Within r²SCAN+rVV10, Y₂FeMoCSi₂ (Cm, No. 8) is found to have a density of states within about 0.2 eV of the Fermi level of 0.603 states/eV per atom.